Task: estimate the HSE06 result for Pu2H2IBr3 in P3m1.
Answer: theoretical band gap 2.71 eV

Q: What does HSE06 give for Na2Mn2As2O in I4/mmm, No. 139?
A: The theoretical band gap is 0.00 eV.

Task: estimate the r2SCAN result for the Nb-Cu compound Nb5Cu in Cmmm, No. 65.
Answer: theoretical band gap 0.00 eV

Q: What does HSE06 give for Sc4GeC2 in Cmcm, No. 63?
A: The theoretical band gap is 0.00 eV.

Q: What does HSE06 give for potassium mercury platinum chloride (K2Hg2PtCl8) in C2/m, No. 12?
A: The theoretical band gap is 3.22 eV.

Task: estimate the r2SCAN+rVV10 result for calcium aluminum bromide (CaAl2Br8) in C2/c, No. 15.
Answer: theoretical band gap 4.65 eV

Q: What does HSE06 give for lithium thallium rhenium chloride (Li2TlReCl8) in P-1, No. 2?
A: The theoretical band gap is 0.77 eV.

Task: estimate the r2SCAN result for strontium palladium zinc germanide (Sr2Pd3ZnGe4) in P-4m2, No. 115.
Answer: theoretical band gap 0.00 eV

Task: estimate the HSE06 result for Sb16Se21S3 in P-1.
Answer: theoretical band gap 1.47 eV

Q: What does HSE06 give for RbNaIn2Br6 in R3?
A: The theoretical band gap is 2.09 eV.

Q: What does GW (G0W0@r2SCAN) give for langasite-type Sr3Al3NbSi2O14?
A: The theoretical band gap is 6.66 eV.

Task: estimate the r2SCAN result for SmNiGe2 in Cmcm (remark: 4f levels left out).
Answer: theoretical band gap 0.00 eV

Q: What does r2SCAN give for the Au-In-Ga compound AuIn2Ga2 in P4/mbm, No. 127?
A: The theoretical band gap is 0.00 eV.

Q: What does HSE06 give for Tm2Te4SO14 in P-1, No. 2 (remark: 4f levels left out)?
A: The theoretical band gap is 4.87 eV.

Q: What does HSE06 give for Rb2KEuF6 in P21/c?
A: The theoretical band gap is 5.31 eV.

Task: estimate the HSE06 result for BaMnPoO6 in P312, No. 149.
Answer: theoretical band gap 3.04 eV

Task: estimate the r2SCAN+U result for Rb2PuF6 in P-3m1.
Answer: theoretical band gap 2.20 eV

Q: What does r2SCAN+U+rVV10 give for CuAu2F8 in P-1?
A: The theoretical band gap is 1.99 eV.

Q: What does HSE06 give for RbCu2UBr8 in P-1?
A: The theoretical band gap is 0.20 eV.

Task: estimate the r2SCAN+rVV10 result for the Y-Ru-Bi compound Y3RuBi in P21/m, No. 11.
Answer: theoretical band gap 0.00 eV

Task: estimate the HSE06 result for Ca2Ge3O8 in C2/m.
Answer: theoretical band gap 5.06 eV

Q: What does HSE06 give for La4N2Se3 in C2/c, No. 15?
A: The theoretical band gap is 2.39 eV.

Task: estimate the HSE06 result for KLiSbCl6 in P-31c, No. 163.
Answer: theoretical band gap 0.79 eV

Q: What does r2SCAN give for platinum scandium oxide (Pt3ScO6) in Cmmm, No. 65?
A: The theoretical band gap is 0.00 eV.

Q: What does HSE06 give for Rb3(O2)F5 in Cc, No. 9?
A: The theoretical band gap is 2.91 eV.

Task: estimate the HSE06 result for CuAlTeS in Cc, No. 9.
Answer: theoretical band gap 2.49 eV

Task: estimate the HSE06 result for NaGaCl4 in P212121.
Answer: theoretical band gap 5.89 eV

Task: estimate the HSE06 result for C19H18FNO in P21.
Answer: theoretical band gap 4.36 eV

Q: What does HSE06 give for TlTeS3 in C2/m?
A: The theoretical band gap is 0.88 eV.

Task: estimate the HSE06 result for strontium platinum antimonide (Sr2PtSb2) in C2/m, No. 12.
Answer: theoretical band gap 0.00 eV

Task: estimate the r2SCAN+U+rVV10 result for rubidium manganese bromide (RbMn2Br6) in C2/m, No. 12.
Answer: theoretical band gap 0.34 eV

Task: estimate the HSE06 result for lanthanum yttrium indium telluride (La2YIn3Te6) in C2/m, No. 12.
Answer: theoretical band gap 0.47 eV